Calculations on the (011̄1) face of Au₂ZnAl₂ [P3̄m1, trigonal] with r²SCAN yield a vacuum work function of 4.26 eV. Calculations on Ti₃BiTe [P2₁/m, monoclinic] with r²SCAN yield a magnetization M of 0.00 μB per atom. Calculations on the (151) face of TaPd₅ [Cmmm, orthorhombic] with r²SCAN yield a vacuum work function of 4.70 eV. With r²SCAN, we obtain for the (011) face of Rb₂PdO₂ [Immm, orthorhombic] a surface energy of 0.45 J/m2. With HSE06 without spin-orbit coupling, averaged at 300 K, over all directions, we obtain for LiSrBi [Pnma, orthorhombic] (carriers: holes) a non-SOC HSE06 average mh* of 0.268 m0. With HSE, we obtain for corundum-type Mg₄Ta₂O₉ a 300 K lattice thermal conductivity (LTC) along a from the Peierls–Boltzmann equation using HSE06 of 6.86 W/mK, a HSE06 phonon thermal conductivity in the b direction at room temperature from Boltzmann transport theory of 6.86 W/mK, a c-axis κl at room temperature obtained by solving the BTE at the HSE06 level of 7.93 W/mK, a mean free path above which phonons carry half of the heat at room temperature (Boltzmann transport, HSE06) of 57.5 nm, an isotopically pure mean κL at room temperature (HSE06, BTE) of 7.26 W/mK and a fraction of the scattering of heat-carrying phonons arising from four-phonon (4ph) processes in an HSE06 Boltzmann transport calculation at room temperature of 3.5 %. With a model fitted to full electron-phonon transport (PBEsol, on bands fitted to HSE06's, with spin-orbit coupling), we obtain for LiCd₂InSe₄ [Cm, monoclinic] (remark: not converged) a p-type PF_max (averaged over directions, model fitted to full electron-phonon matrix elements) of 5.9 μW/(cm K²). Calculations on double perovskite Ba₂ScTaO₆ with Boltzmann equation in r2SCAN yield a Wigner coherence term as a fraction of the total lattice thermal conductivity at room temperature (r2SCAN, Boltzmann transport) of 4.90 %, a ratio of maximum to minimum directional lattice thermal conductivity at room temperature from the Boltzmann transport equation with the r2SCAN functional of 1.00, a minimum over directions of the r2SCAN lattice thermal conductivity (LTC) at room temperature of 7.50 W/mK, a mean phonon Γ/ω at room temperature (r2SCAN BTE) of 1.79 % and a Tr(κL)/3 at room temperature from DFT (r2SCAN) and the Boltzmann transport equation of 7.53 W/mK.